DFT results

1. KMnH2BP2O9 in P21/c: r2SCAN+U bulk-to-shear modulus ratio 2.17, compressional wave velocity 5.53 km/s, transverse wave speed cT 2.95 km/s, average acoustic velocity 3.30 km/s, Debye temperature TD 434 K, κL,min 1.2 W m⁻¹ K⁻¹
2. Sc2AuGe in P21/m: DFT-r2SCAN (remark: metallic, and in good metals electrons carry most of the heat) bulk-to-shear modulus ratio 2.16, compressional wave velocity 4.66 km/s, transverse wave speed cT 2.49 km/s, average acoustic velocity 2.79 km/s, Debye temperature TD 306 K, κL,min 0.73 W m⁻¹ K⁻¹
3. FePS3 in C2/m: r2SCAN+rVV10 bulk-to-shear modulus ratio 1.70, compressional wave velocity 4.57 km/s, transverse wave speed cT 2.62 km/s, average acoustic velocity 2.92 km/s, Debye temperature TD 323 K, κL,min 0.76 W m⁻¹ K⁻¹
4. C15H12F2O2 in P-1: r2SCAN+rVV10 bulk-to-shear modulus ratio 2.97, compressional wave velocity 3.53 km/s, transverse wave speed cT 1.70 km/s, average acoustic velocity 1.92 km/s, Debye temperature TD 269 K, κL,min 0.86 W m⁻¹ K⁻¹